Calculated properties

At the RPBE level, the Sc adatom on Sc/Si-terminated CrB-type ScSi(010) (ideal cut, lowest-energy termination) (remark: the same calculation in r2SCAN missed its lab check on pure metals' adatoms; uses lower magnetic states in which it wasn't relaxed) shows an E_m (∥ [001]) of 0.28 eV, an effective diffusion barrier along [001], formation energy plus migration barrier, stoichiometric crystal at 300 °C of 2.89 eV, a migration barrier across [001] of 0.55 eV and a sum of formation and migration energies for diffusion across [001], stoichiometric composition at 300 °C of 3.16 eV.
According to HSE06 hybrid DFT, Sc-doped wurtzite GaN (16.7% of cations replaced), dopants in full columns along [0001] (Ga40Sc8N48 supercell, zero stress) (remark: this method missed its lab check) has a theoretical E_g (counting any defect levels) of 3.57 eV.
At the unimolecular rate theory on r²SCAN-D4//PBE0-D3(BJ) level, gaseous WBr4 (N2 bath gas at 100 Pa, reactant at 10 Pa) (remark: the same calculation in ωB97M-V missed its lab check on main-group rates) shows a log10 of the upper limit to the total single-step unimolecular decomposition rate in s⁻¹ at 100 °C of -29.2, a log10 of the upper limit to the total single-step unimolecular decomposition rate in s⁻¹ at 200 °C of -19.7, a log10 of the upper limit to the total single-step unimolecular decomposition rate in s⁻¹ at 300 °C of -13.7, a log10 of the upper limit to the total single-step unimolecular decomposition rate in s⁻¹ at 400 °C of -9.7 and a conservative (lower-bound) decomposition temperature, total one-step unimolecular rate of 0.01 s⁻¹ of 770 °C.
At the DD-PBE0 on r²SCAN geometries level, Co interstitial in a-CaMgSi2O6 (net charge 0, mean of the cells) (remark: not checked against measurements; a learned potential made the glass; an electronic state is unsure) shows an overall barrier to travel 10 Å from the most stable position of 2.68 eV.